Calculations on C16H21BrO [No. 4] with r2SCAN+rVV10 shifted to the HSE06 gap yield a n(0) of 1.70, a high-frequency relative permittivity of 2.88, a refractive index at a wavelength of 589 nm of 1.73, a Δn(λ → ∞) of 0.217, a 589 nm birefringence of 0.245 and an Abbe number of 31.
With r2SCAN+rVV10 shifted to the HSE06 gap, we obtain for Cl5 In4 Tl1 [No. 87] a n(0) of 2.28, a high-frequency relative permittivity of 5.22, a refractive index at a wavelength of 589 nm of 2.62, a Δn(λ → ∞) of 0.005, a 589 nm birefringence of 0.020 and a direct optical absorption onset E_onset at 1 μm⁻¹ of 1.98 eV.